Calculated properties

2H-WSe2 in P63/mmc, Ge on W's site by r2SCAN+rVV10 → nearest-neighbour distance dNN of Ge (neighbour: Se), charge -1 2.46 angstrom, off-centre displacement of the Ge atom at charge -1 0.63 angstrom
wurtzite CdSe, Ge at the Cd position (Ge(Cd)) by DD-RSH-CAM (remark: this charge state isn't settled) → nearest-neighbour distance dNN of Ge (neighbour: Se), charge +2 2.39 angstrom, off-centre displacement of the Ge atom at charge +2 0.01 angstrom
antimonselite (Sb2Se3), Ge at the Sb position (Ge(Sb)), at the 4c position, 6 × Se at ⟨d⟩ = 2.95 Å by DD-RSH-CAM → nearest-neighbour distance dNN of Ge (neighbour: Se), charge +3 2.34 angstrom, off-centre displacement of the Ge atom at charge +3 0.93 angstrom, nearest-neighbour distance dNN of Ge (neighbour: Se), charge -1 2.58 angstrom, off-centre displacement of the Ge atom at charge -1 0.07 angstrom
Ge on Mo's site in free-standing monolayer 2H-MoSe2 by HSE06 hybrid DFT (remark: such sites, shapes and spins missed their lab check) → d_min(Ge–Se) in charge state +1 2.56 angstrom, Bader charge of Ge for the defect in charge state +1 1.03 e, d_min(Ge–Se) in charge state 0 2.43 angstrom, Bader charge of Ge for the defect in charge state 0 0.97 e, net spin magnetic moment (q = -1) 1 Bohr magnetons, d_min(Ge–Se) in charge state -1 2.52 angstrom
As2Se3 in No. 12, Ge at the As position (Ge(As)), 4i site, CN = 6 (Se), mean d = 2.68 Å by r2SCAN+rVV10 → nearest-neighbour distance dNN of Ge (neighbour: Se), charge +1 2.37 angstrom, off-centre displacement of the Ge atom at charge +1 0.81 angstrom, nearest-neighbour distance dNN of Ge (neighbour: Se), charge -1 2.62 angstrom, off-centre displacement of the Ge atom at charge -1 0.06 angstrom